First-principles data

r2SCAN gives the (101) surface of HfZrMnRh [P4mm] (ending in Mn over Zr) an electron work function of 3.90 eV.

r2SCAN predicts that hafnium incorporated on the silicon sublattice complexed with a silicon antisite on the nitrogen site in beta-N$_{4}$Si$_{3}$ [P6$_{3}$/m, hexagonal] has a (0/1+) CTL above the VBM of 2.42 eV, an acceptor ionization energy (1−/0) of 2.81 eV and a (2−/1−) CTL above the VBM of 3.98 eV.

r2SCAN gives B$_{3}$Ge (110) [Imma, orthorhombic] (B-terminated, with 2 B beneath) a surface energy per unit area of 1.98 J/m^2.

r2SCAN predicts that dilute-limit Cr incorporation in tetragonal Si$_{2}$W (remark: it replaces W; with a chemical potential of -0.94 eV for the replaced atom) has a solution enthalpy referenced to the pure solute element of -0.53 eV.

r2SCAN with HSE06 band edges gives gadolinium incorporated on the aluminum sublattice in Al$_{3}$NO$_{3}$ [R$\bar{3}$m, rhombohedral] (multiplicity 6, Wyckoff letter c, fractional position 0, 0, 0.37) an emission bandwidth at 300 K for electron capture by a center of charge +1 of 0.80 eV.

HSE06 predicts that hafnium incorporated on the germanium sublattice complexed with hafnium incorporated on the germanium sublattice in alpha-quartz GeO$_{2}$ [P3$_{1}$21, trigonal] has an association energy ($\mathrm{Hf_{Ge}}^{0}$ + $\mathrm{Hf_{Ge}}^{1+}$ ⇌ ($\mathrm{Hf_{Ge}}$–$\mathrm{Hf_{Ge}}$)$^{1+}$, > 0 is attractive) of 0.49 eV and an association energy ($\mathrm{Hf_{Ge}}^{0}$ + $\mathrm{Hf_{Ge}}^{0}$ ⇌ ($\mathrm{Hf_{Ge}}$–$\mathrm{Hf_{Ge}}$)$^{0}$, > 0 is attractive) of -0.15 eV.

r2SCAN predicts that 6H-SeZn (21$\bar{3}$0) (SeZn-terminated, with SeZn beneath) has a vertical relaxation of surface selenium (negative towards the centre of the slab) of 0.20 Å.

r2SCAN predicts that the (11-20) surface of Nb3AsTe3 [P63/m] (ending in Te over NbTe2, Nb and Nb) has a half the trace of the surface stress tensor (tensile positive) of 0.3 N/m.

r2SCAN gives the (001) face of diopside (CaMgO$_{6}$Si$_{2}$) [C2/c, monoclinic] (terminated by a half layer of O, with O beneath, from the bulk band edges) an ionization energy of 7.51 eV.

r2SCAN with HSE06 band edges predicts that a vacancy on the oxygen sublattice in O$_{9}$Pb$_{3}$Ti$_{2}$Zr [Cm, monoclinic] (2a site at (0.12, 0, 0.66)) (remark: further charges may be stable) has a free-to-bound emission linewidth at 300 K (hole capture in charge state 0) of 0.52 eV.

r2SCAN with HSE06 band edges gives a nitrogen self-interstitial in Mg$_{4}$N$_{12}$P$_{6}$S [I$\bar{4}$3m, cubic] a (0/1+) CTL above the VBM of 1.77 eV, a donor ionization energy (0/1+) of 4.58 eV, an acceptor ionization energy (1−/0) of 3.42 eV, a (1−/0) CTL below the CBM of 2.93 eV, a (3−/1−) CTL above the VBM of 5.27 eV and a (3−/1−) CTL below the CBM of 1.08 eV.

r2SCAN gives Al$_{3}$Ge$_{2}$PtY$_{3}$ (11$\bar{2}$0) [P$\bar{6}$2m, hexagonal] (Al-terminated, with 2 Y beneath and, on the other side, terminated by 2 Al, with PtGe$_{2}$ beneath) an average surface energy of 1.17 J/m^2 and an average tensile surface stress (τ$_{11}$ + τ$_{22}$)/2 of 1.0 N/m.

HSE06 gives an oxygen self-interstitial in BaO$_{11}$Ti$_{5}$ [P2$_{1}$/c, monoclinic] a (3+/4+) CTL above the VBM of 1.11 eV, a (3+/4+) CTL below the CBM of 3.26 eV, a (1+/3+) CTL above the VBM of 1.48 eV, a (1+/3+) CTL below the CBM of 2.89 eV, a (0/1+) CTL above the VBM of 1.54 eV and a donor ionization energy (0/1+) of 2.83 eV.

HSE06 predicts that the (010) surface of Gd2W4O15 [P21/c] (ending in half a plane of O over O, O, W, O, half a plane of O and W, from the bulk band edges) has an electron affinity χ of 4.55 eV.

r2SCAN with HSE06 band edges predicts that a vacancy on the nitrogen sublattice in BeN$_{4}$Si$_{2}$Zn [I$\bar{4}$, tetragonal] (remark: further charges may be stable) has a free-to-bound emission linewidth at 300 K (hole capture in charge state 0) of 0.58 eV.

r2SCAN+rVV10 with HSE06 band edges predicts that indium incorporated on the tin sublattice in S$_{3}$SnZr [Pnma, orthorhombic] has a no-phonon line energy for electron trapping by the defect in charge state 0 of 0.78 eV, an E$_{rel}$ (e⁻ capture at q = 0) of 0.37 eV, a ⟨ħω⟩ (e⁻ capture, initial q = 0) of 23 meV, a lower bound on the Huang–Rhys factor S for electron capture in charge state 0 of 16.3, a classical electron capture barrier ΔE$_{b}$ (initial charge 0) of 0.11 eV and an emission peak energy for radiative electron capture in charge state 0 of 0.41 eV.

r2SCAN+rVV10 with HSE06 band edges gives a vacancy on the oxygen sublattice in C$_{16}$H$_{15}$NO$_{3}$S$_{2}$ [P$\bar{1}$, triclinic] (chemical potentials from equilibrium with the compound's decomposition products, position 2i, (x, y, z) = (0.31, 0.59, 0.28)) a defect formation energy with E$_{F}$ halfway between the VBM and CBM of -0.02 eV.

r2SCAN with HSE06 band edges predicts that carbon incorporated on the oxygen sublattice in MgO$_{6}$P$_{2}$ [C2/c, monoclinic] (Wyckoff site 8f, x = 0.08, y = 0.11, z = 0.15) has a no-phonon line energy for hole trapping by the defect in charge state -1 of 4.03 eV, a Franck–Condon shift for hole capture at charge -1 of 1.27 eV, a mean energy of the phonons coupled to hole capture by a centre of charge -1 of 89 meV, a Huang–Rhys factor S (lower bound, hole capture, q = -1) of 14.3, a classical energy barrier for hole capture by multiphonon emission at charge -1 of 1.50 eV and a peak emission energy E$_{em}$ for hole capture at charge -1 (if radiative) of 2.76 eV.

r2SCAN with HSE06 band edges predicts that oxygen incorporated on the fluorine sublattice in AlF$_{6}$Ga [R$\bar{3}$, rhombohedral] has a number of unpaired electrons (q = +1) of 2, a number of unpaired electrons (q = 0) of 1 and a number of unpaired electrons (q = -1) of 0.00.

r2SCAN+rVV10 gives Ag2IrCl6 [R-3] an Ag atomic magnetic moment μ(Ag) of 0.10 μ_B, an Ir atomic magnetic moment μ(Ir) of 0.31 μ_B and a Cl atomic magnetic moment μ(Cl) of 0.06 μ_B.

HSE06 gives Nb on Zr's site in HfZr3O8 [I-42m] (site 4d at 0 0.5 0.25) a no-phonon line energy for hole trapping by the defect in charge state 0 of 3.91 eV, a Franck–Condon shift for hole capture at charge 0 of 1.11 eV, a mean energy of the phonons coupled to hole capture by a centre of charge 0 of 71 meV, a Huang–Rhys factor S (lower bound, hole capture, q = 0) of 15.7, a classical energy barrier for hole capture by multiphonon emission at charge 0 of 1.76 eV and a peak emission energy E$_{em}$ for hole capture at charge 0 (if radiative) of 2.80 eV.

r2SCAN predicts that O$_{6}$RuSr$_{4}$ (11$\bar{2}$0) [R$\bar{3}$c, rhombohedral] (terminated by 2 Sr, with 2 O beneath) has a magnetic moment within the atomic spheres of the uppermost Ru atoms of 1.06 μ_B.

r2SCAN predicts that B$_{4}$Ir$_{4}$Sr (130) [P4$_{2}$/n, tetragonal] (B-terminated, with B and Ir beneath) has a half the trace of the surface stress tensor (tensile positive) of 1.2 N/m.

r2SCAN with HSE06 band edges predicts that a vacancy on the magnesium sublattice in B$_{2}$Ba$_{2}$MgO$_{6}$ [R$\bar{3}$m, rhombohedral] has a number of unpaired electrons (q = 0) of 0.00, a number of unpaired electrons (q = -1) of 1 and a number of unpaired electrons (q = -2) of 0.00.